First-principles data

HSE06 run on chalcopyrite AgGaTe2 finished: magnetization M = 0.00 μB/atom
r²SCAN, of the electrons alone, at long wavelengths run on Na3Sm2(BO3)3 (space group Cm) finished: optical index n = 1.734, birefringence Δn = 0.036
r²SCAN run on half-Heusler LuAuSn finished: magnetization M = 0.00 μB/atom
r²SCAN+rVV10 run on RuIrSb2 (space group P21/m) finished: ρ = 12.05 g/cc, energy relative to competing phases = 88 meV per atom, atomisation energy per atom = 5.20 eV per atom, N(EF) = 0.20 per eV per atom
r²SCAN run on Li5B4 (space group P-3m1) finished: ρ = 1.13 g/cc, energy relative to competing phases = 56 meV per atom, atomisation energy per atom = 3.79 eV per atom, N(EF) = 0.21 per eV per atom
r²SCAN run on ScIrSn4 (space group P4/nbm) finished: ρ = 8.83 g/cc, energy relative to competing phases = 81 meV per atom, atomisation energy per atom = 4.38 eV per atom, N(EF) = 0.34 per eV per atom
r²SCAN+U, averaged at 300 K run on ilmenite-type MnSnO3 (space group R-3) finished: ⟨mh*⟩ = 3.83 mₑ
r²SCAN run on PbOsO3 (space group P-1) finished: magnetization M = 0.00 μB/atom